Simulation summary

Task: estimate the r²SCAN result for monazite LaPO$_{4}$.
Answer: m$_{e}$* (DOS) 25 mₑ, effective density of states for electrons at T = 300 K 3.2e+21 cm⁻³, E$_{CB2}$ − E$_{CB1}$ 0.00 eV, effective mass of holes 3.7 mₑ, m$_{dh}$* 3.6 mₑ and N$_{V}$ (300 K) 1.7e+20 cm⁻³

Task: estimate the r2SCAN+U+rVV10 result for MoO(OH) (space group P21/m).
Answer: ΔH$_{f}$ -1.6 eV/atom

Task: estimate the r²SCAN result for Mn4ZnAlC2 (space group P-6m2).
Answer: reflectance at a wavelength of 450 nm 46 %, reflectance at a wavelength of 550 nm 51 %, reflectance at a wavelength of 633 nm 49 % and reflectance at a wavelength of 650 nm 50 %

Task: estimate the r2SCAN shifted to the HSE06 gap result for α-V$_{2}$Sr$_{2}$O$_{7}$ (space group P$\bar{1}$, No. 2).
Answer: absorption threshold for vertical transitions at α = 1 μm⁻¹ 5.12 eV, computed absorption onset energy minus bandgap 0.06 eV, absorption threshold for vertical transitions at α = 10 μm⁻¹ 5.24 eV, coefficient of direct absorption for 589 nm light 0.00 per μm and ideal solar cell efficiency η (thickness L = 0.5 μm, direct absorption) 0.0 %

Task: estimate the r2SCAN+rVV10 result for Ba3GaAs (space group C2/m).
Answer: density of states at the Fermi level 0.21 per eV per atom

Task: estimate the r2SCAN+rVV10 result for monoclinic lanthanum silver telluride LaAgTe$_{2}$ (space group P2/m, No. 10).
Answer: CBM effective mass 0.44 mₑ

Q: What does r2SCAN+U+rVV10 give for triclinic C$_{12}$H$_{24}$Ca$_{2}$CoN$_{6}$O$_{24}$ (space group P$\bar{1}$, No. 2)?
A: The shear modulus G is 13.0 GPa, the Young's modulus (Y) is 33.6 GPa, the Poisson ratio is 0.29, the calculated density is 1.98 g/cm³, the bulk modulus (K) is 24.9 GPa and the universal anisotropy index A^U is 2.4.

Q: What does r²SCAN give for Sr2MgCu (space group Amm2)?
A: The imaginary part of the interband dielectric function at 3 eV is 3.4 and the imaginary part of the interband dielectric function at 5 eV is 1.7.

Q: What does r²SCAN give for hexagonal lanthanum cobalt boride LaCo$_{4}$B (space group P6/mmm, No. 191)?
A: The site-resolved magnetic moment (B) is -0.08 μ_B.

Q: What does r2SCAN+rVV10 give for Sr2LaYSe4 (space group P2/m)?
A: The elastic stiffness C44 is 54.3 GPa, the elastic stiffness C55 is 53.9 GPa, the elastic stiffness C66 is 39.5 GPa, the elastic stiffness C15 is -22.0 GPa, the elastic stiffness C25 is 22.3 GPa and the elastic stiffness C35 is 0.0 GPa.

Q: What does r2SCAN+rVV10 shifted to the HSE06 gap give for cubic N$_{2}$H$_{8}$S (space group Fm$\bar{3}$m, No. 225)?
A: The absorption threshold for vertical transitions at α = 10 μm⁻¹ is 5.37 eV, the coefficient of direct absorption for 589 nm light is 0.00 per μm and the ideal solar cell efficiency η (thickness L = 0.5 μm, direct absorption) is 0.0 %.

Task: estimate the r²SCAN result for hexagonal LaHTe (space group P$\bar{6}$m2, No. 187).
Answer: effective mass of electrons in the (001) plane 0.29 mₑ and effective electron mass in the c direction 0.71 mₑ